Simulation summary

AlAs (110) surface, otherwise clean, reaction AsH3(g) + CH3* → AsH2* + CH4(g) (exchange with a surface group; the molecule's H atom bonds to the surface group's C atom, and the rest of the molecule stays on the surface) at a surface Al atom, with an H-terminated As neighbour, 1.36 nm² supercell by rev-vdW-DF2//r2SCAN+rVV10 (remark: not checked against measurements; the barrier may be largely the molecule's release from another site) => activation barrier (from the adsorbed state) 1.59 eV, transition-state energy (relative to the separated reactants) 0.83 eV, reverse barrier (from the adsorbed products) 1.45 eV
gas-phase dissociation AlCl(NEtMe) → AlCl + NEtMe by r2SCAN-D4//ωB97X-D3(BJ) (remark: not checked against measurements) => bond dissociation energy at 0 K 2.00 eV
Ba-substituted perovskite SrTiO3 (1 Ba on Sr sites per 4 formula units), (001) epilayer, biaxial strain -1%, SG P4mm, pseudocubic a ≤ b, single domain, T = 0 K, const. strain by DFT-PBEsol (remark: the same calculation in r2SCAN+rVV10 missed its lab check; for one orientation of the dopants; the cell is polar, so this may be a frozen ferroelectric's response; its symmetry isn't settled; omits the quantum motion that keeps real SrTiO3 non-polar) => permittivity between fields of ±1 MV/cm (normal to the film) 56.6, polarization induced by 1 MV/cm (normal to the film, in the stiffer sense) 4.10 μC/cm², energy density stored at 1 MV/cm (normal to the film, in the stiffer sense) 1.96 J/cm³
reaction Ni(iPr-amd)* → Ni(CH3CH(CH3)NC(CH3)NC(CH3)CH3)* + H* on Ni-terminated δ-Ni2Si(100) (axes b < a < c), iPr-amd: N,N'-diisopropylacetamidinate by RPBE//rev-vdW-DF2 (remark: this method puts whole depositions too far uphill) => reaction energy (each species adsorbed separately) -0.22 eV
gas-phase reaction Hf(vinyl)(NMe2)3 → Hf(NMe2)3 + vinyl by a collision-limit estimate on ωB97M-V//PBE0-D3(BJ) (remark: not checked against measurements) => log10 of an upper bound on the high-pressure rate constant in s⁻¹ (200 °C) -23.0, log10 of an upper bound on the high-pressure rate constant in s⁻¹ (300 °C) -15.7, log10 of an upper bound on the high-pressure rate constant in s⁻¹ (400 °C) -10.6
bare Ta(110) substrate, ordered monolayer of the phosphonic acid C12H27O3P (R-PO(OH)2 → RPO3* + H2, R = dodecyl), molecular coverage 3.72 nm⁻², 2 per periodic cell by rev-vdW-DF2 (remark: this kind of calculation missed its lab check) => monolayer thickness (from the uncoated surface's top atom to the molecules', not counting H) 13.2 Å
In-Ga-Zn oxide (amorphous, 2:1:1 metal atomic ratio), In atom (neighbours O at 2.04, 2.04, 2.18, 2.18 and 2.29 Å; nearest metal Zn at 2.92 Å; 2.57 Å from the defect) at interstitial H (charge +1; as a hydroxyl; nearest metals In at 2.6 Å, Ga at 2.6 Å, In at 2.7 Å, Ga at 2.8 Å and In at 2.8 Å) by DFT-r2SCAN (remark: such values missed their lab check, which had only other elements; a learned potential made the glass) => quadrupole coupling C_Q of ¹¹⁵In -291 MHz, field-gradient asymmetry η 0.62
bare C54-TiSi2(001), reaction MoCl5 → MoCl4* + Cl* at a full inhibitor layer of pyridine (bound by pyridine → C5H4N* + H*; 3.8 per nm²), less one molecule per cell,, 1.57 nm² cell by rev-vdW-DF2//r2SCAN+rVV10 (remark: not checked against measurements; other bonds change too; the inhibitors move aside, over an unknown barrier; the slab has a lower form) => reaction energy (from the separated reactants to the adsorbed products) -5.28 eV